Formula & Space group & Theory & Largest electrons' part of the Pockels coefficient [pm/V] \\
\hline
strontium tungsten oxide (SrWO$_{4}$) & Cmc2$_{1}$, no. 36 & r²SCAN & 1.92 \\